r2SCAN+rVV10 run on tetragonal BaGa2Te4 in P4/nbm, tetragonal finished: phonon free energy Fph(50 K) = 19 meV per atom, phonon free energy Fph(100 K) = 12 meV per atom, phonon free energy Fph(200 K) = -17 meV per atom, phonon free energy Fph(298 K) = -58 meV per atom, phonon free energy Fph(600 K) = -227 meV per atom, phonon free energy Fph(1000 K) = -511 meV per atom